Computed values

Q: What does r2SCAN meta-GGA give for Ru2GeSi in Fm-3m?
A: The density of states within about 0.4 eV of the Fermi level is 0.172 states/eV per atom.

Q: What does r2SCAN meta-GGA give for a neutral O-site vacancy (VO) in barium scandium ruthenium oxide (Ba₂ScRuO₆) in Fm-3m, No. 225 (supercell size: 30 atoms) (remark: not the ground state)?
A: The net spin moment of the cell is 9 μB and the largest spin moment on one atom is 1.976 μB.

Q: What does DFT-LDA give for Ti in P6/mmm?
A: The density of states within about 0.4 eV of the Fermi level is 1.210 states/eV per atom.

Q: What does HSE12+SOC give for the (110) surface plane of TiNi₂Ga intermetallic in P4/mmm, No. 123 (4.3 Å thick)?
A: The density of states within about 0.2 eV of the Fermi level is 0.383 states/eV per atom.

Q: What does DFT (PBEsol) give for lanthanum gold antimonide (LaAu₄Sb) in F-43m, No. 216 (remark: doubtful)?
A: The density of states within about 0.4 eV of the Fermi level is 0.343 states/eV per atom.

Task: estimate the MACE-MPA-0+D3(BJ) (machine-learned potential) result for neutral antisite Se on the Te sublattice (SeTe) (site 1 of 3) in Cd₃MgSeTe₃ in R3m, No. 160 (32-atom cell, chemical potentials of the pure elements).
Answer: formation energy -0.54 eV

Task: estimate the r²SCAN+D3(BJ) result for the (110) surface plane of Mg₄ZrZn₅ intermetallic in P4/mmm, No. 123 (6.8 Å thick).
Answer: calculated band gap 0.00 eV

Task: estimate the PBEsol+DMFT result for TiMo₅PtAl intermetallic in Pmm2, No. 25.
Answer: largest lasting moment of a d shell in the paramagnet 0.153 μB and largest instantaneous moment of a d shell 1.778 μB

Task: estimate the AM05 result for a neutral Sb interstitial (Sbᵢ) in GeBiSbTe₄ in P2, No. 3 (28-atom cell, chemical potentials of the pure elements) (remark: doubtful: it includes the strain energy of another functional's geometry).
Answer: formation energy -0.56 eV

Task: estimate the r²SCAN+SOC result for a neutral Zr-site vacancy (VZr) (12-fold site) in Zr₆GaBi₂ intermetallic in P-62m, No. 189 (supercell size: 27 atoms).
Answer: density of states within about 0.4 eV of the Fermi level 0.679 states/eV per atom

Q: What does DFT (PBEsol) give for the neutral Cu interstitial (Cuᵢ) in IrRbPoO₆ in P312, No. 149 (27-atom cell, chemical potentials of the pure elements)?
A: The formation energy is 1.75 eV.

Task: estimate the DFT (PBEsol) result for substitutional Rb on the Ba site (RbBa) (9-fold site) in barium scandium oxide (Ba₃Sc₄O₉) in R-3m, No. 166 (8.33% Rb-doped) (remark: doubtful: the moment doesn't fit the electron count, so bands are partly filled on this k-mesh).
Answer: net spin moment of the cell 0.654 μB and largest spin moment on one atom 0.032 μB

Task: estimate the DFT (PBEsol) result for the (100) surface of Ru5Rh in C2/m (14.1 Å film).
Answer: surface energy 3.37 J/m²

Q: What does r2SCAN meta-GGA give for substitutional Ru on the Co site (RuCo) in cobalt nickel silicide (CoNiSi₄) in Pmmn, No. 59 (substituted fraction x = 1/4)?
A: The density of states within about 0.4 eV of the Fermi level is 0.217 states/eV per atom.

Task: estimate the r²SCAN+D3(BJ) result for the (10-10) surface plane of La₆ZnBi₂ intermetallic in P-62m, No. 189 (15.0 Å thick).
Answer: surface energy 0.97 J/m²

Q: What does HSE06 hybrid DFT give for substitutional In on the Ga site (InGa) (site 3 of 5) in Ga₇BAs₄Sb₄ in Amm2, No. 38 (substituted fraction x = 1/14) (remark: doubtful: it includes the strain energy of another functional's geometry)?
A: The substitution energy is 0.33 eV.

Task: estimate the DFT (PBEsol) result for the (110) surface plane of Pt₄AuCu intermetallic in P4/mmm, No. 123 (3.9 Å thick).
Answer: density of states within about 0.2 eV of the Fermi level 1.734 states/eV per atom

Task: estimate the r2SCAN meta-GGA result for substitutional I on the Se site (ISe) (next to 3 Cd and 1 Hg) in Hg₃Cd₄S₅Se₂ in Cm, No. 8 (substituted fraction x = 1/6).
Answer: lattice constant a 7.367 Å, lattice constant b 4.252 Å, lattice constant c 24.43 Å, mean distance from the doped site to its 4 nearest neighbours 3.049 Å and change in volume per atom 2.167 %

Q: What does r2SCAN meta-GGA give for a neutral C-site vacancy (VC) in Sn₂Si₅C in Pm, No. 6 (32-atom cell, chemical potentials of the pure elements)?
A: The formation energy is -3.86 eV.

Task: estimate the HSEsol result for substitutional Pd on the Pt site (PdPt) in Ir₂Rh₉Pt intermetallic in P4/mmm, No. 123 (substituted fraction x = 1/4).
Answer: density of states within about 0.4 eV of the Fermi level 0.913 states/eV per atom

Task: estimate the r2SCAN meta-GGA result for the (100) surface plane of CaAu₂Al intermetallic in Pnma, No. 62 (11.2 Å thick).
Answer: mean distance to the nearest neighbour 2.698 Å, distance between the film's outermost nuclei 9.771 Å and shortest distance between two atoms 2.522 Å

Q: What does r2SCAN meta-GGA give for substitutional Pd on the Al site (PdAl) in Heusler AlCo₂Ta (substituted fraction x = 1/8)?
A: The density of states within about 0.4 eV of the Fermi level is 0.398 states/eV per atom, the spin polarisation near the Fermi level is 42.37 %, the net spin moment of the cell is 13.14 μB and the largest spin moment on one atom is 1.081 μB.

Task: estimate the HSE06 hybrid DFT result for substitutional Mo on the Re site (MoRe) (site 2 of 3) in cesium rhenium selenide (Cs₄Re₆Se₁₃) in C2/c, No. 15 (substituted fraction x = 1/12) (remark: doubtful: it includes the strain energy of another functional's geometry).
Answer: substitution energy 0.12 eV

Q: What does DFT-LDA give for Ir2HgO6 in P-31m?
A: The density of states within about 0.4 eV of the Fermi level is 0.745 states/eV per atom and the largest spin moment on one atom is 0.000 μB.